Ni in fcc Al (at the Σ3 (112)[1-10] STGB) (1.28 solute atoms/nm²) was studied in RPBE (remark: the same calculation in r2SCAN missed its lab check), where its ΔE_seg of the lowest-energy segregation site vs. the most stable bulk Al site (negative = favourable) equals -0.56 eV.